Computed values

## Sc6Sb2PS3 in C2/m, #12
MGGAC results
calculated band gap: 0.0 eV

## palladium tin germanide Pd5SnGe in P4/mmm, #123
vdW-DF3-opt2 results
calculated band gap: 0.0 eV